First-principles data

Q: What does r2SCAN give for a (0001)-oriented intermetallic Y₅Ir₃ surface in P6₃/mcm, no. 193 (top layer a half layer of Y, then Y₃Ir₃)?
A: The mean tensile surface stress (τ11 + τ22)/2 is 1.0 N/m.